CsLaMnCl₆ (space group P312, trigonal), Sb incorporated on the Mn sublattice, 1 in every 6 substituted
functional: PBEsol
remark: doubtful: the run may have ended in a false, metastable or unconverged electronic or spin state
computed HOMO-LUMO energy gap ΔE_HL: 0.000 eV

Au₃Ag (space group Cmmm, orthorhombic), neutral Au vacancy defect (next to 4 Ag and 8 Au), 32 atoms/cell
functional: PBEsol
density of electronic states g(E) within roughly 0.4 eV on either side of the Fermi level: 0.276 states/eV per atom

NiAgAl3 (space group R3m), neutral Ni vacancy, 35-atom cell
functional: HISS
density of electronic states g(E) within roughly 0.4 eV on either side of the Fermi level: 0.331 states/eV per atom

Ti2TaSi6 (space group C222)
functional: r²SCAN+SOC
average volume per atom: 14.1 Å³/atom

Ba2As3P3 (space group Cm)
functional: HSE06
computed bandgap energy: 1.12 eV

Co4GaAl3 (space group Pmmm)
functional: r2SCAN
density of electronic states g(E) within roughly 0.4 eV on either side of the Fermi level: 0.480 states/eV per atom

Sb₆Se₆Te₂S (space group Cm, monoclinic)
functional: GW (G0W0 from HSE06)
computed bandgap energy: 0.53 eV

SrIrSiGe₂ (space group Fmm2, orthorhombic)
functional: r2SCAN
lattice parameter along the a axis: 6.279 Å
cell parameter along the b axis: 6.296 Å
c lattice constant: 9.924 Å
ρ: 7.673 g/cm3
average nearest-neighbor distance ⟨d_NN⟩: 2.574 Å
average Ge nearest-neighbor distance: 2.486 Å

silver tetraiodomercurate(II) (space group I4̄2m, tetragonal), (101) surface, 17.0-Å-thick slab
functional: r2SCAN
IP: 6.15 eV

β-boric oxide (010) (space group Cmc2₁, orthorhombic), 6.9-Å-thick slab
functional: GAM
remark: doubtful: it includes the strain energy of another functional's geometry
surface energy σ: 0.32 J/m²
experiment: B2O3 (phase not stated): mean surface energy = 0.096 J/m² (solid)

D024 TiPt₃ (space group P6₃/mmc, hexagonal), Mg incorporated on the Ti sublattice (site 2 of 2), 1 in every 12 substituted
functional: HSE06
substitution energy E_sub: 0.54 eV

Ga5P4Sb (space group I-4)
functional: PBEsol+D3(BJ)
computed widest DOS gap near the Fermi level E_F: 1.310 eV
computed HOMO-LUMO energy gap ΔE_HL: 1.310 eV

PdNi₂Se₂ (space group C2/m, monoclinic), neutral Ni vacancy defect, 40 atoms/cell
functional: r2SCAN
density of electronic states g(E) within roughly 0.4 eV on either side of the Fermi level: 0.718 states/eV per atom

Ti2InN (space group R-3m), Al substituting for In, 1 in 7
functional: PBEsol
density of electronic states g(E) within roughly 0.4 eV on either side of the Fermi level: 0.555 states/eV per atom

MnCu₂Zn₆ (010) (space group C2/m, monoclinic), 5.7-Å-thick slab
functional: PBEsol
remark: not the ground state
density of electronic states g(E) within roughly 0.2 eV on either side of the Fermi level: 0.495 states/eV per atom
spin polarisation in the vicinity of the Fermi level: -24.89 %
highest spin moment of any atom: 3.679 Bohr magnetons

Cr₂ZrS₄ (space group C2/m, monoclinic)
functional: r2SCAN
density of electronic states g(E) within roughly 0.2 eV on either side of the Fermi level: 0.359 states/eV per atom
spin polarisation in the vicinity of the Fermi level: 35.57 %
highest spin moment of any atom: 3.065 Bohr magnetons

InCrO₃ (space group R3̄, rhombohedral)
functional: HSE06
average volume per atom: 11.1 Å³/atom

MoRu (100) (space group C2, monoclinic), 14.0-Å-thick slab
functional: PBEsol
workfunction: 4.36 eV

LaBrI₂ (space group P2₁/m, monoclinic)
functional: r2SCAN
m_h* (harmonic average over directions): 0.756 m0

In₄Al₃P₆As (space group R3m, rhombohedral), Sn incorporated on the In sublattice (site 1 of 4), 1 in every 12 substituted
functional: r²SCAN+D3(BJ)
remark: doubtful: it includes the strain energy of another functional's geometry
substitution energy E_sub: 1.59 eV

Rb₂KMnF₆ (space group I4/m, tetragonal)
functional: PBEsol+DMFT
largest paramagnetic-state d-shell local moment at long times: 3.915 Bohr magnetons
maximum equal-time d-shell moment: 3.962 Bohr magnetons

TlBi2Cl7 (space group P-1), neutral Cl vacancy (site 5 of 7), 40-atom cell
functional: LDA
net spin magnetization integrated over the cell: 1 Bohr magnetons
highest spin moment of any atom: 0.527 Bohr magnetons

BaSi₄O₉ (space group P6̄c2, hexagonal), Rh incorporated on the Si sublattice (4-fold site), 1 in every 8 substituted
functional: HSE06
lattice parameter along the a axis: 6.480 Å
c lattice constant: 9.445 Å
mean dopant–neighbour distance over the 4 closest atoms: 1.905 Å
volume change per atom: 2.057 %

MgRh₂Pt (space group P4/mmm, tetragonal), Ca incorporated on the Mg sublattice, 1 in every 8 substituted
functional: r²SCAN+SOC
density of electronic states g(E) within roughly 0.4 eV on either side of the Fermi level: 0.794 states/eV per atom